Computed values

orthorhombic zinc germanium dinitride (space group Pna2_1), nitrogen-on-zinc antisite (N_Zn), equilibrated with the crystal's decomposition phases by r²SCAN with HSE06 band edges → defect formation energy E^f for a mid-gap Fermi level 7.74 eV
Sr2LaGaO5 (space group Fmmm), vacancy on the lanthanum sublattice (V_La), under the most favorable growth conditions for the defect by r²SCAN with HSE06 band edges → defect formation energy E^f for a mid-gap Fermi level -1.23 eV
alpha-hafnium molybdate, hydrogen interstitial (H_i), under the most favorable growth conditions for the defect by r²SCAN+rVV10 with HSE06 band edges → defect formation energy E^f for a mid-gap Fermi level -0.17 eV
C (carbon) (space group Fd-3m), bromine on a lattice site (Br_C), under the most favorable growth conditions for the defect by r²SCAN with HSE06 band edges → defect formation energy E^f for a mid-gap Fermi level 19.53 eV